First-principles data

Formula & Space group & Case & Method & Result \\
\hline
tetragonal Hf$_3$Ir$_{12}$Sc & No. 123 & neutral He interstitial (He$_{\mathrm{i}}$), supercell of 32 atoms & r2SCAN & maximum host-atom displacement 0.133 Å \\
tetragonal AlLiO$_4$Zn$_2$ & No. 121 & neutral Li antisite on the Al site (LiAl), supercell of 40 atoms & r2SCAN & mean outward NN displacement Δr around the defect 0.163 Å; maximum host-atom displacement 0.166 Å \\